DFT results

r2SCAN, with a core hole run on LaZrRh (P4/nmm, tetragonal), element: Zr finished: mean Zr 3d5/2 binding energy with a core hole = 178.98 eV, range of the Zr 3d5/2 binding energies over the sites = 0.00 eV